- electron-impact fragmentation of SiH₃(OAc) gas into the positive ion SiH₃⁺ and the negative ion OAc⁻: r2SCAN-D4//ωB97X-D3(BJ) (remark: not checked against measurements) thermodynamic threshold energy at 0 K 9.83 eV
- the reaction Al(CH3)2BrCl* → Al(CH3)2Br* + Cl* on Al-terminated Al3Ti(110): rev-vdW-DF2 (remark: this method missed its lab check; the path may rise further; only an estimate, as no saddle converged; further bonds break past the saddle) activation energy from the adsorbed reactant 0.55 eV
- HfSiO₄ (amorphous), one H2 molecule, lowest-energy site in one cell, centered 2.63 Å from the nearest atom of the pristine glass, shortest contact H–O 2.26 Å: PBE0-D3(BJ) on r2SCAN+rVV10 geometries (remark: not checked against measurements; a learned potential made the glass) incorporation energy relative to the isolated gas species (negative if bound) -0.19 eV
- amorphous In-Ga oxide (In:Ga = 3:1), In atom (bonded to 6 O; 3.19 Å from the defect) at interstitial H (charge -1; as a hydroxyl; nearest metals In at 2.6 Å, In at 2.6 Å, In at 3.2 Å, Ga at 3.2 Å and In at 3.3 Å): DFT (r2SCAN) (remark: such values missed their lab check, which had only other elements; a learned potential made the glass; it may ionize in a larger cell; metals trap two of the electrons, and in HSE06 such forms are almost never as stable as charge +1) nuclear quadrupole interaction constant C_Q(¹¹⁵In) -184 MHz, quadrupole asymmetry parameter η 0.86
- gaseous MnI(CO)5, name: pentacarbonyliodomanganese: ωB97X-D3(BJ) Hirshfeld charge of the manganese atom -0.06 e, Hirshfeld charge of the iodine atom -0.20 e, least positive Hirshfeld partial charge among the CO ligands 0.01 e, maximum Hirshfeld partial charge among the CO ligands 0.06 e
- the gas-phase reaction SiH3(NEt2) → SiH2 + HNEt2: PBE0-D3(BJ) magnitude of the imaginary vibrational frequency at the first-order saddle point 1542 cm⁻¹, R_TS(Si-H) for bond breaking 1.602 Å, R_TS(Si-N) for bond breaking 1.878 Å, forming N-H bond length in the transition state 1.407 Å
- Ag adatom on freestanding perfect graphene, biaxially stretched by 6%: r2SCAN+rVV10 (remark: not checked against measurements) permeation barrier across the sheet, referenced to the landing site 8.26 eV
- bare Au(111), ordered monolayer of the thiol C11H25NS (R-SH → RS* + ½ H2, R = 11-aminoundecyl), 3.92 molecules per nm², 2 per cell: BEEF-vdW on rev-vdW-DF2 geometries (remark: not checked against measurements; without the herringbone reconstruction) Φ_bare 5.39 eV
- third intermediate in the aqueous cleavage of the B-N bond of B(NH2)(OH)-NHB(NH2)2 (a cluster model of boron nitride) by HF2⁻, 3 further explicit waters, etchant at 1 mol/L, associative path; at this point: adduct: ωB97M-V/SMD//B3LYP-D4 B-N Wiberg bond order (bond to the leaving group) 0.58, IAO charge on the central B atom 0.90 e, leaving-nitrogen IAO charge -0.73 e, new-bond B–F Wiberg index 0.69
- Ag at the Σ13 (320)[001] symmetric tilt grain boundary in fcc Cu, one impurity atom per 0.69 nm²: DFT-PBEsol (remark: only its sign in r2SCAN was checked against measurements) Rice-Wang change in work of separation per solute atom, solute left in its as-cleaved position (negative if embrittling) -0.07 eV
- solid Ag(C10H10F7O2)(PEt3) (C10H10F7O2 has SMILES CC(C)(C)C(=O)C=C([O-])C(F)(F)C(F)(F)C(F)(F)F), molecular crystal, space group Pbcn, 8 formula units per primitive cell: rev-vdW-DF2 density ρ 1.648 g/cm^3, smallest unit cell dimension 15.393 Å, intermediate lattice parameter 16.091 Å, longest lattice parameter 16.965 Å
- La₅Pb₃As (P6₃/mcm, #193), geometry optimized at the r²SCAN level: DFT-PBEsol (remark: its Fermi surface is small, so slight doping could change this greatly) ρλ along the a axis at constant λ 229 ×10⁻¹⁶ Ω m², ρλ along the c axis at constant λ 121 ×10⁻¹⁶ Ω m², ρ×λ figure of merit (constant mean free path, from the isotropic average of the conductivity tensor) 177 ×10⁻¹⁶ Ω m²